DFT results

| Compound | System | Functional | Height of its centre of mass above the sheet's mid-plane [Å] | Lateral distance of its centre of mass from the defect's centre [Å] | Acute angle between the line from the molecule's O to the mean of its H and the sheet's normal [degrees] | Bader charge of the molecule [e] | Shortest distance from the molecule's O to the sheet's H [Å] | Longest O-H bond length in the molecule [Å] |
|---|---|---|---|---|---|---|---|---|
| single H$_2$O molecule + free-standing monolayer h-BN with an 16-atom, four-ring pyrene-shaped pore and 10 rim atoms each terminated by one H | weakly bound in the physisorption well above the upper face, relaxed defect asymmetric between its faces | r2SCAN+rVV10 | 0.10 | 1.13 | 67 | 0.01 | 2.45 | 0.966 |